Computed values

- Al$_{3}$InAs$_{4}$ (P-43m), Re-on-Al substitution, alloy with an ordered atomic arrangement: DFT-r2SCAN d$_{min}$(Re–As), q = +2 2.42 Å, Re dopant offset from the lattice site at q = +2 0.02 Å, d$_{min}$(Re–As), q = +1 2.43 Å, Re dopant offset from the lattice site at q = +1 0.01 Å, d$_{min}$(Re–As), q = 0 2.43 Å, Re dopant offset from the lattice site at q = 0 0.01 Å